Simulation summary

We ran LDA on r2SCAN+rVV10 geometries on the Mo(110)/w-Al0.67Sc0.33N(0001)/Mo(110) capacitor in short circuit (8 cation planes thick, ordered alloy with zigzag chains of the rarer cation, bcc Mo strained to fit the film, single domain, with Y in place of all the outermost cations at its top interface, at the bottom electrode) (remark: the same calculation in r2SCAN+rVV10 missed its lab check; an interface reacted; carriers spilled into the film in r2SCAN+rVV10, so barriers and fields reflect a pinned band edge, not the interface; includes any change in the interface's bonding) and found that its change in the electron barrier on polarization switching (pointing away from the electrode minus toward it) is -0.50 eV.
We ran r2SCAN on Si diffusion along the coincidence interface of Ir(111) with N-terminated TiN(111) (matched at 16:13 surface cells, rotated by 13.9°, TiN strained by 0.8% and 0.8%) (remark: this method missed its lab check; an idealized interface) and found that its migration barrier of the pair of substitutional Si and a vacancy on Ir sites (along [-101]) is 2.27 eV, its migration barrier of the pair of substitutional Si and a vacancy on Ir sites (along [1-21]) is 2.27 eV, its migration barrier of the Si interstitial or interstitialcy (along [-101]) is 1.55 eV and its migration barrier of the Si interstitial or interstitialcy (along [1-21]) is 1.55 eV.
We ran ωB97M-V//r2SCAN+rVV10 on the reaction O-H* + O-GaEt2* → (O)2GaEt* + C2H6 (later ligand exchange; following O-H* + GaEt3 → O-GaEt2* + C2H6; the grafted Ga is bonded to two O of the surface) on amorphous InGaZnO4 surface with an OH density of 6.9 nm⁻² (1.16 nm² simulation cell) (remark: r2SCAN+rVV10 missed its lab check on barriers; a higher saddle may lie on the way; a lower path may exist; one patch of a glass that a learned potential made) and found that its activation barrier is 1.91 eV and its reverse barrier (from the adsorbed products) is 0.96 eV.
When the reaction MoBr4* → MoBr3* + Br* on Si-terminated Mo3Si(110) precovered with 7.4 Cl per nm² (1.35 nm² cell) is calculated with r2SCAN+rVV10//rev-vdW-DF2 (remark: the same calculation in rev-vdW-DF2 missed its lab check on clean surfaces' barriers; the layer rearranges into a higher form than its reference, and a lower one may exist), the activation barrier from the adsorbed reactant is 0.24 eV.
When one impact of a neutral 75 eV Ar atom on Cl-terminated Si(100)-(2×1) (one Cl per dimer atom) (incident normally, aim point 0.1 Å from the uppermost atom, Cl, path passing Cl 1.9 Å above the top at 0.10 Å and Si at the top at 0.67 Å, slab at 0 K) is calculated with r2SCAN molecular dynamics (remark: not checked against measurements; the slab is thin for this impact; one trajectory, not a mean), the kinetic energy of the reflected Ar is 0.43 eV, the share of its energy that the reflected Ar keeps is 0.6 %, the exit angle of the reflected Ar (from the normal) is 25 degrees and the scattering angle of the reflected Ar (from its incident direction) is 155 degrees.
We ran r2SCAN+rVV10 on wurtzite-structure ZnO with 25% of its cation sites occupied by Ca ((0001)-oriented film at -2% biaxial strain, single Zn36Ca12O48 special quasirandom structure) (remark: not checked against measurements) and found that its static permittivity perpendicular to c (at fixed strain) is 8.19 and its static permittivity along c (at fixed strain) is 9.40.
When a single Sn adatom on bare wurtzite ZnO(10-10) is calculated with PBEsol (remark: the same calculation in r2SCAN+rVV10 missed its lab check on metal adatoms; the adatom is metastable, as it's lower once it enters or rearranges the surface), the adsorption energy from the free atom (negative if bound) is -2.672 eV.
We ran PBEsol on HSE06 geometries on vanadium incorporated on the La sublattice in hexagonal La2O3 (charge +1, spin 1/2, about Cs symmetry, nucleus: La with 7 O at 2.33 to 2.72 Å, 3.4 Å from the atom with the most spin, mean of 2 alike) and found that its net spin on the atom (in its Voronoi cell) is 0.002 electrons.
We ran HSE06 on the Pd_Al defect in wurtzite AlN [P63mc] (charge +2, spin 1/2, about Cs symmetry, nucleus: Pd with 4 N at 1.96 to 2.00 Å, part of the defect and with the most spin) (remark: transition-metal guests' couplings missed their lab check; the orbital term is left out, and may be large) and found that its axial ¹⁰⁵Pd hyperfine coupling b (A∥ = a + 2b) is 28.7 MHz.
When the etch step *PdF + *F → PdF2(g) (the Pd is an adatom, and takes F from the terrace) on Pd(111) with 3.8×10¹⁴ cm⁻² F adsorbed on the terrace (in-plane supercell area: 1.05 nm2) is calculated with r2SCAN+rVV10 (remark: r2SCAN+rVV10's magnetism here may be an artefact; the open-shell product is less sure), the zero-point correction to the reaction energy (to the separated products) is 0.00 eV.
When a Zn atom (bonded to 4 O; 3.04 Å from the defect) at an O vacancy holding one H (charge +1; as H on metal; the missing O was bonded to 1 Ga and 2 Zn; nearest metals Zn at 1.7 Å, Zn at 1.8 Å, Ga at 2.9 Å, Zn at 3.0 Å and Zn at 3.5 Å) in amorphous Ga-Zn oxide (Ga:Zn = 1:5) is calculated with LAK on r2SCAN geometries (remark: such values missed their lab check; a learned potential made the glass; the sign means little, as η is near 1), the quadrupole coupling C_Q of ⁶⁷Zn is -25.5 MHz.
When Ir vacancy diffusion in orthorhombic IrSi [Pnma] (self-diffusion, lattice parameters ordered b < a < c) is calculated with RPBE on r2SCAN geometries (remark: not checked against measurements; an upper bound; activation energies built on it missed their lab check), the migration barrier (in all three dimensions) is 2.65 eV.
We ran r2SCAN on interstitial O in amorphous In-Zn oxide (In:Zn = 5:1) (at a site where it rests at charge 0 as a peroxide ion, with O bonded to In at 2.19 Å, In at 2.20 Å, In at 2.64 Å, and O bonded to In at 2.13 Å, In at 2.29 Å) (remark: a learned potential made the glass; not checked against measurements, and a related check on crystals missed; one site in one model; includes a lasting rearrangement of the glass) and found that its transition level above valence band (0/-2) is 0.56 eV.
When an O atom (bonded to 1 Ga and 2 Zn at 1.81 to 2.02 Å) in amorphous gallium zinc oxide with an atomic Ga:Zn ratio of 2:1 (quenched, defect-free, sample ID 4) is calculated with r2SCAN with semicore states (remark: such values missed their lab check; a learned potential made the glass), the quadrupole coupling C_Q of ¹⁷O is 5.28 MHz.
We ran optB86b-vdW on an antiparallel bilayer of PtS2 on HfS2 sliding from AbC AcB to AbC BaC stacking (sites lettered from the bottom, anions in capitals, strained to a common lattice) (remark: not checked against measurements; this method probably binds layers somewhat too strongly) and found that its interlayer binding energy (in AbC AcB stacking) is 21.93 meV/Å², its sliding barrier (out of AbC AcB stacking) is 20.03 meV per unit cell, its sliding barrier per area (out of AbC AcB stacking) is 1.808 meV/Å² and its sliding barrier (out of AbC BaC stacking) is 10.34 meV per unit cell.
We ran r2SCAN-D4//ωB97X-D3(BJ) on the gas-phase dissociative ionization e⁻ + Hf(NMe2)3(OiPr) → Hf(NMe2)2(OiPr) + NMe2⁺ (rearranged) + 2 e⁻ (remark: not checked against measurements) and found that its thermochemical threshold energy at 0 K is 9.81 eV.